PBEsol predicts that a two-dimensional structure of PbO (lead(II) oxide) (+0.5% uniaxial strain along a shortest lattice vector) has a CBM depth below vacuum of 2.05 eV.
r2SCAN gives SrNi3Sn4O12 in Im-3 a computed E_g sampled on the k-grid (possibly larger than the full-zone gap, set to 0 when less than 0.1 eV) of 1.20 eV.
PBEsol gives CoNiCu in Cm a unit-cell edge length a of 9.117 Å, a unit-cell parameter b of 2.459 Å, a unit cell dimension c of 5.941 Å, a volumetric mass density of 9.367 g/cm3, an average distance from each atom to its closest neighbor of 2.421 Å and a lattice angle β of the conventional cell of 105.3 °.
rev-vdW-DF2 predicts that BP (boron phosphide) in P-6m2 has a unit-cell edge length a of 3.210 Å, a unit cell dimension c of 7.156 Å, a volumetric mass density of 2.173 g/cm3 and an average distance from each atom to its closest neighbor of 1.853 Å. When BP (zincblende, F-43m) is measured, the density is 2.94 g/cm³.
PET-MAD-S 1.6+D3(BJ) (machine-learned potential) gives Al2NP in P3m1 a formation energy of -0.86 eV atom⁻¹.
TPSS gives TiO2 (titanium dioxide) in Fd-3m (-1.6% uniaxial strain along [001]) a computed band gap of 3.46 eV. Experimentally, unstrained TiO2 (phase not stated) has a band gap of 3.0 eV (bulk).
PBEsol predicts that a sheet of HfZrP2Br2 (on the lattice of HfZrP2Cl2) has an average distance from each atom to its closest neighbor of 2.589 Å, a vertical distance between the top and bottom atoms of 3.213 Å and a ⟨d⟩ from the Br site to its 3 NNs of 2.829 Å.
PBE gives PbSrHf2O6 in P4/mmm a computed smallest valence-to-conduction band gap at the same k-point of 3.369 eV.
PBE predicts that Mg3N2O8 in P21/c has a lowest optical-branch frequency at the BZ center (negative for an imaginary mode) of 111.5 cm^-1.
r2SCAN gives GeSiO4 in C2 (remark: doubtful) a directional harmonic mean hole mass ⟨1/m_h*⟩⁻¹ of 4.227 m_e.
optB86b-vdW gives TaW2MoS8 in Pmm2 a V/N of 18.3 Å^3/atom.
HSE06@PBE predicts that Al4PSb3 in Pmm2 has a computed smallest valence-to-conduction band gap at the same k-point of 1.243 eV.
PBE predicts that δ-tungsten mononitride (+2% biaxial strain in the (0001) plane) has a density of states within about 0.2 eV of the Fermi energy of 0.530 states/eV per atom, an average electron speed at the Fermi level of 6.755 10⁵ m/s and a mean in-plane normal stress in the tension-positive convention of 11.33 GPa.
MACE-MPA-0 (machine-learned potential) gives WAl5 in P6322 a V/N of 15.1 Å^3/atom.
PBEsol+D3(BJ) gives Na5Sb5P6H2 in Cm an electron band mass of 0.45 m_e.
PBE gives Li2CaMgP2O8 in P-3 a lowest optical-branch frequency at the BZ center (negative for an imaginary mode) of -54.58 cm^-1.